Calculated properties

r2SCAN+rVV10 shifted to the HSE06 gap run on C2H3Cl3 (Pnma) finished: refractive index at 589 nm (along a) = 1.61, refractive index at 589 nm (along b) = 1.71, refractive index at 589 nm (along c) = 1.71
r2SCAN+U shifted to the HSE06 gap run on Mn3Cr2V(PO4)6 (P1) finished: refractive index at 589 nm (at 41° from c) = 1.93, refractive index at 589 nm (at 22° from a) = 2.00, refractive index at 589 nm (at 45° from b) = 2.07